Computed values

bare Al(111), surface Al atom (bonded to 8 Al, and to C of the adsorbate; 0.1 Å below the adsorbate-free surface's top heavy atom; one of 3 alike) beside reacted hexafluorobutadiene (split into 2 × F (on Al) and C4F4 (on Al)), coverage 0.91 per nm²; r2SCAN ΔSCF on r2SCAN+rVV10 geometries (remark: its lab check passed, but had no case like this; other products may be lower); binding energy of the Al 2p3/2 photoemission line (zero at the Fermi level, calibrated using one measured line) 72.59 eV; Al 2p3/2 core-level shift with respect to the substrate line -0.06 eV; initial-state term of ΔE$_B$(Al 2p3/2) relative to the substrate line -0.13 eV; core-hole screening contribution to the Al 2p3/2 BE shift relative to the substrate signal 0.07 eV
clean α-Al$_2$O$_3$(0001), surface Al atom (bonded to 3 O, and to Cl of the adsorbate; 0.4 Å above the adsorbate-free surface's top heavy atom; one of 2 alike) beside intact adsorbed AlMeCl2, surface coverage 0.73 nm⁻²; HSE06 ΔSCF on r2SCAN+rVV10 geometries (remark: its lab check passed, but had no case like this; its calibration, in a metal, may not carry over); E$_B$(Al 2p3/2) (adsorbate-free surface E$_{vac}$ = 0, calibrated to one experimental line) 79.02 eV
bare, unpassivated (10-10) AlN, surface Al atom (bonded to 3 N, and to Cl of the adsorbate; 0.1 Å above the adsorbate-free surface's top heavy atom) beside reacted Cl2 (split into Cl (on Al) and Cl (on N)), surface coverage 1.08 nm⁻²; PBEsol ΔSCF on r2SCAN+rVV10 geometries (remark: its lab check passed, but had no case like this; its calibration, in a metal, may not carry over; other products may be lower); E$_B$(Al 2p3/2) (adsorbate-free surface E$_{vac}$ = 0, calibrated to one experimental line) 78.49 eV